* gaseous AlEt, name: ethylaluminium: ωB97M-V//ωB97X-D3(BJ) Al 3s share of the orbital emptied by vertical ionization 33 %, C 2p share of the orbital emptied by vertical ionization 29 %, Al 3p share of the orbital emptied by vertical ionization 25 %, H 1s share of the orbital emptied by vertical ionization 4 %, share of the orbital emptied by vertical ionization that lies outside the free atoms' occupied shells 5 %, root-mean-square radius of the orbital emptied by vertical ionization 1.9 Å
* Fe in place of Ti paired with a vacancy of O at the head-to-tail 90° domain wall on (101) in tetragonal PbTiO3, charge +1, defect at (0.5, 0.5, 0.5) and (1, 0.5, 0.5) of the non-polar parent's cell, one defect per 89 Å² of wall: HSE06 on r2SCAN+rVV10 geometries (remark: not checked against measurements; the periodic cell distorts the wall's potential step; uncorrected for its images' field, which can attract the wall) binding energy to the wall (positive if they attract) 0.035 eV, size of its energy difference between the two domains 0.590 eV
* conversion of HF* to F* + H* on a δ-Ni2Si(100) slab terminated by its Ni layer (bulk axes b < a < c): optB88-vdW//rev-vdW-DF2 (remark: the same calculation in rev-vdW-DF2 missed its lab check) activation barrier from the adsorbed reactant 0.52 eV, energy of the transition state relative to the gas-phase reactant 0.22 eV
* monoclinic (P21/c) Hf0.5Zr0.5O2 with Er on 6.25% of the cation sites and compensating vacancies on 1.56% of the O sites, clamped to the polar phase's (001) plane at +2% biaxial strain, in its own lowest orientation, one quasi-random Hf15Zr15Er2O63 cell: r2SCAN+rVV10 mean Bader charge of Er 2.21 e, mean Bader charge of Hf 2.72 e, mean Bader charge of Zr 2.68 e, mean Bader charge of O -1.36 e